First-principles data

Ba2Cu6P3(10-10) surface (P-62m), 6.7 Å film; HSE (remark: doubtful: it includes the strain energy of another functional's geometry); surface energy σ 0.6 J/m2
Bi3La(100) surface (I4/mmm), 4.7 Å film; SevenNet-l3i5 (machine-learned potential); surface energy σ 0.5 J/m2
LiCl2 (P-1), (100) surface, 7.0 Å film; GGA-PBEsol; surface energy σ 0.1 J/m2
Sc6IrCo5 (Cmmm), (010) surface, 6.6 Å film; r²SCAN; surface energy σ 1.9 J/m2